hybrid DFT (HSE06) gives tetragonal BaMg₂In₂ (I4/mmm, #139) a DOS within ~0.2 eV of EF of 0.451 states/eV per atom.
WC predicts that cubic HfPd₂Sn (Fm3̄m, #225) (cell parameters taken from LiPd₂Sn) has a DOS within ~0.2 eV of EF of 0.375 states/eV per atom and an average electron speed at the Fermi level of 5.359 10⁵ m/s.
revTPSS predicts that trigonal SrAl₂H₂ (P3̄m1, #164) (cell parameters taken from SrGa₂H₂) has a DOS within ~0.2 eV of EF of 0.073 states/eV per atom.
HISS gives TaAu4 (I4/m) a DOS within ~0.2 eV of EF of 0.472 states/eV per atom.
WC predicts that orthorhombic Cu₂IrAg (Pmmm, #47) has a DOS within ~0.2 eV of EF of 0.887 states/eV per atom and an average electron speed at the Fermi level of 3.599 10⁵ m/s.
MS-B86bl predicts that YPt2Al (R-3m) has a DOS within ~0.2 eV of EF of 0.478 states/eV per atom and an average electron speed at the Fermi level of 6.381 10⁵ m/s.
optB86b-vdW gives PtGe2 (Pnnm) (+2% biaxial strain in the (001) plane) a DOS within ~0.2 eV of EF of 0.383 states/eV per atom.
WC predicts that La5TiIn2N2 (I4/mmm) (remark: doubtful: the average over energy may be far from the value at the Fermi level itself, and can even change the other way) has a DOS within ~0.2 eV of EF of 0.641 states/eV per atom.